Calculated properties

Crystal	Case	Theory	Remark	Minimum C–C bond length [Å]	Maximum bond distance r_max(C–C) [Å]	Carbon–carbon bond length to the adsorbed species [Å]
clean, symmetrically dimerized (2×1) diamond(100) surface	surface C atom (bonded to 3 C, and to C of the adsorbate; 0.2 Å above the adsorbate-free surface's top heavy atom) beside reacted SiMe3(NMe2) (split into C4H12NSi (on C) and CH3 (on C)), adsorbed at an areal density of 0.99/nm²	r2SCAN+rVV10	other products may be lower	1.54	1.67	1.52